Computed values

With B3LYP, we obtain for Bi5GaSi6O21 (P1) a formation energy of -2.24 eV per atom.

With r2SCAN meta-GGA, we obtain for N2NpZr (#166) a formation energy of -1.80 eV per atom.

With r2SCAN meta-GGA, we obtain for Ge3SiO8 (P21/c) a formation energy of -2.07 eV per atom.

With r2SCAN+rVV10, we obtain for MoS4W (#187) a formation energy of -0.96 eV per atom.

With r2SCAN meta-GGA, we obtain for Fe3Te4 (#227) a formation energy of -0.03 eV per atom.

With HSE06 hybrid DFT, we obtain for Ge8O47TeTi16 (#1) (spin-restricted) a formation energy of -2.60 eV per atom.

Calculations on FO4PSn (#15) with r2SCAN meta-GGA yield a formation energy of -2.29 eV per atom.

With r2SCAN+U, we obtain for Ca2FeScO5 (Pmc21) a formation energy of -3.03 eV per atom.